First-principles data

Calculations on the reactant complex of the gas-phase protolysis MoH2(EtCp)2 + CH3OH → MoH(CH3O)(EtCp)2 + H2 (multiplicity: singlet) with ωB97X-D3(BJ) yield an internuclear distance R(H–H) of the bond created by the reaction of 1.90 Å and a Mayer bond index for the H-H bond formed by the reaction of 0.03.